Computed values

Within r2SCAN, Zr4Nb4Sn3Ge (space group Amm2) (remark: doubtful: the cell and its end members may not have kept one structure) is found to have an E_mix (ref. ZrNbSn and ZrNbGe, both I4/mmm) of 21.20 meV/atom.